clean bixbyite Y2O3(111), reaction YCl3* + pyridine(g) → YCl3(py)* (py = pyridine) at a top Y atom (originally bonded to 5 O), periodic surface cell, 1.94 nm² in area; HSE06-D3(BJ)//r2SCAN+rVV10 (remark: not checked against measurements; a state may be metastable); reaction energy for uptake of the ligand: 0.02 eV
clean bixbyite Sc2O3(111), reaction Sc* + HCOOH(g) → Sc(HCOO)* + H* (on O) at a top Sc atom (originally bonded to 5 O), periodic surface cell, 1.67 nm² in area; ωB97M-V//r2SCAN+rVV10 (remark: not checked against measurements; a state may be metastable); reaction energy for uptake of the ligand: -2.46 eV
β-phase ZrF4(100), reaction Zr(OCH3)3* + F* + CH3OH(g) → Zr(OCH3)4* + HF(g) at a top Zr atom (originally bonded to 6 F), periodic surface cell, 1.54 nm² in area; rev-vdW-DF2//r2SCAN+rVV10 (remark: not checked against measurements; a state may be metastable); reaction energy for uptake of the ligand: 0.51 eV
SnF4 (001), reaction Sn(acac)3* + F* + Sn(acac)2(g) → Sn(acac)4* + SnF(acac)(g) at a top Sn atom (originally bonded to 6 F), periodic surface cell, 1.65 nm² in area; rev-vdW-DF2//r2SCAN+rVV10 (remark: not checked against measurements; a state is an ion pair, not a neutral adsorbed molecule; a state may be metastable; crowded by its periodic images); reaction energy for uptake of the ligand: 0.01 eV
bare wurtzite ZnO(10-10), reaction ZnCl2* + CO(g) → ZnCl2(CO)* at a top Zn atom (originally bonded to 3 O), 1.34 nm² cell; RPBE//r2SCAN+rVV10 (remark: not checked against measurements; a state may be metastable); reaction energy for uptake of the ligand: -0.16 eV
amorphous HfO2 with 6.7 F/nm², reaction Hf* + F* + C2H6(g) → Hf(C2H5)* + HF(g) at a top Hf atom (originally bonded to 5 F and 1 O), periodic surface cell, 1.19 nm² in area; HSE06-D3(BJ)//r2SCAN+rVV10 (remark: not checked against measurements; one patch of a glass that a learned potential made; the surface is metastable, as it has a lower form); reaction energy for uptake of the ligand: 2.20 eV
β-phase ZrF4(100), reaction Zr* + F* + NH3(g) → Zr(NH2)* + HF(g) at a top Zr atom (originally bonded to 6 F), periodic surface cell, 1.54 nm² in area; RPBE//r2SCAN+rVV10 (remark: not checked against measurements); reaction energy for uptake of the ligand: 0.99 eV
HfF4(100), reaction Hf* + TMEDA(g) → Hf(TMEDA)* (TMEDA = tetramethylethylenediamine) at a top Hf atom (originally bonded to 6 F), 1.52 nm² cell; ωB97M-V//r2SCAN+rVV10 (remark: not checked against measurements); reaction energy for uptake of the ligand: -2.23 eV
5-coordinated surface site of ScF3 (100), reaction Sc* + F* + CH3OH(g) → Sc(OCH3)* + HF(g) at a top Sc atom (originally bonded to 5 F), periodic surface cell, 1.62 nm² in area; r2SCAN+rVV10 (remark: not checked against measurements); reaction energy for uptake of the ligand: 0.32 eV
amorphous Al2O3 with 7.2 F per nm², reaction Al* + F* + Sn(acac)2(g) → Al(acac)* + SnF(acac)(g) at a top Al atom (originally bonded to 2 O and 2 F), 1.11 nm² cell; ωB97M-V//r2SCAN+rVV10 (remark: not checked against measurements; one patch of a glass that a learned potential made; the surface is metastable, as it has a lower form); reaction energy for uptake of the ligand: -0.99 eV
m-HfO2(-111) fluorinated to 18.3 F per nm², reaction Hf(hfac)3* + F* + Hhfac(g) → Hf(hfac)4* + HF(g) at a top Hf atom (originally bonded to already come out onto the surface, 6.3 Å from its site, and has 6 F), 1.31 nm² cell of a rebuilt version of the surface; rev-vdW-DF2//r2SCAN+rVV10 (remark: not checked against measurements; crowded by its periodic images; the surface has many rebuilt forms, and lower ones may exist; the surface is metastable, as it has a lower form); reaction energy for uptake of the ligand: 0.34 eV
surface site with coordination number 5 on α-AlF3(01-12), reaction Al* + CH3CN(g) → Al(CH3CN)* at a top Al atom (originally bonded to 5 F), periodic surface cell, 1.92 nm² in area; rev-vdW-DF2//r2SCAN+rVV10 (remark: not checked against measurements); reaction energy for uptake of the ligand: -1.78 eV
NiCl2 (10-14), reaction Ni* + Cl* + NH3(g) → Ni(NH2)* + HCl(g) at a top Ni atom (originally bonded to 5 Cl), periodic surface cell, 1.44 nm² in area; r2SCAN+rVV10 (remark: not checked against measurements); reaction energy for uptake of the ligand: 0.73 eV
CdF2 (111), reaction Cd* + F* + Al(CH3)3(g) → Cd(CH3)* + AlF(CH3)2(g) at a top Cd atom (originally bonded to 7 F), periodic surface cell, 1.50 nm² in area; RPBE//r2SCAN+rVV10 (remark: not checked against measurements; a state may be metastable); reaction energy for uptake of the ligand: -0.02 eV
Mo(110) with an adatom, reaction Mo(CO)5* + CO(g) → Mo(CO)6* at the added Mo atom (originally bonded to 4 Mo), periodic surface cell, 1.75 nm² in area; r2SCAN+rVV10 (remark: not checked against measurements; a ligand lies nearer to the terrace than to the adatom; a state may be metastable); reaction energy for uptake of the ligand: -0.05 eV
unpassivated MgO(100) surface, reaction Mg* + Hacac(g) → Mg(acac)* + H* (on O) at a top Mg atom (originally bonded to 5 O), periodic surface cell, 1.41 nm² in area; rev-vdW-DF2//r2SCAN+rVV10 (remark: not checked against measurements); reaction energy for uptake of the ligand: -1.14 eV